DFT results

* an antiparallel bilayer of HfSe2 on GaSe in AbbA CbA stacking, sites lettered from the bottom, anions in capitals, strained to a common lattice: HSE06-D3(BJ) on r2SCAN+rVV10 geometries (remark: not checked against measurements) dipole potential step (upper vacuum relative to lower vacuum) -17.8 mV
* gas-phase dissociative electron attachment e⁻ + ZrCl2(OEt) → ZrCl(OEt)⁻ + Cl: PBE0-D3(BJ)//ωB97X-D3(BJ) (remark: not checked against measurements) thermochemical reaction threshold ΔE(0 K) 4.46 eV
* gas-phase dissociative ionization e⁻ + AlMe(CF3) → AlMe + CF3⁺ + 2 e⁻: r2SCAN-D4//ωB97X-D3(BJ) (remark: not checked against measurements) thermochemical reaction threshold ΔE(0 K) 11.09 eV
* AlN(0001) with OH on three of every four top Al atoms and H2O on the fourth, with adsorbed SiH4, undissociated, 1.00 molecules/nm²: r2SCAN+rVV10 (remark: the slab has an unscreened polarization field; the surface is metastable, as it has a lower form) q_ads (Bader, net) 0.01 e, adsorbate-induced shift of the vacuum level 0.04 eV
* amorphous InGaZnO4 (cooled at 3 K/ps), Ga atom (neighbours O at 1.88, 1.90, 1.92, 2.06 and 2.19 Å; nearest metal In at 2.95 Å; 3.43 Å from the defect) at an O vacancy (charge +2; the missing O was bonded to 2 In and 2 Ga; nearest metals Ga at 2.0 Å, Ga at 2.3 Å, In at 2.5 Å, In at 2.5 Å and Ga at 3.0 Å): r2SCAN ΔSCF (remark: not checked against measurements; a learned potential made the glass; without the cell's charged background, about 0.2 eV higher per unit of positive charge) Ga 2p chemical shift in binding energy, referenced to the average of all Ga sites in the defect-free film 0.68 eV
* the reaction cyclo[C(C(CH2)2)CCHC(CH3)CHCH]* + O* → cyclo[C(C(CH)(CH2))CCHC(CH3)CHCH]* + OH* on Ru(10-15): rev-vdW-DF2 (remark: this method missed its lab check) ΔE‡ from the separately adsorbed reactants 1.39 eV
* Si(100)-2×1:H, with a single H on every dimer atom, reaction Ru(PhEt)(Et-chd) → Ru(PhEt)* + Et-chd (Ru(PhEt)(Et-chd) = (1-ethyl-1,4-cyclohexadiene)(ethylbenzene)ruthenium), in-plane cell area 1.18 nm², pressure of the gas 10 Pa: transition-state theory on HSE06-D3(BJ)//r2SCAN+rVV10 (remark: r2SCAN+rVV10 missed its lab check on sticking probabilities; a lower path may exist; from a constrained structure, not a true saddle; other bonds change too; with estimated vibrations) log10 of the site-normalized net reaction rate in s⁻¹ at 150 °C, with competing channels neglected -1.0, log10 of the site-normalized net reaction rate in s⁻¹ at 250 °C, with competing channels neglected -1.6, log10 of the site-normalized net reaction rate in s⁻¹ at 350 °C, with competing channels neglected -2.0, log10 of the site-normalized net reaction rate in s⁻¹ at 450 °C, with competing channels neglected -2.2
* amorphous HfO2 with 6.7 F/nm², reaction Hf(acac)* + 3 F* → Hf vacancy + HfF3(acac)(g) at a top Hf atom (originally bonded to 5 F and 1 O), lateral cell area of 1.19 nm²: rev-vdW-DF2//r2SCAN+rVV10 (remark: not checked against measurements; a state may be metastable; one patch of a glass that a learned potential made; the surface is metastable, as it has a lower form) E_des(etch product) 3.56 eV